Calculations on hydrogen interstitial (H_i) in a-In-W-Zn-O with In:W:Zn = 3:1:2 with r2SCAN + transition-state theory (remark: a learned potential made the glass; the activation energy is too high, to judge by measurements on In-Ga-Zn oxides) yield a sample-to-sample σ of the diffusion activation energy Ea(D), charge +1, temperature range 100–400 °C of 0.18 eV.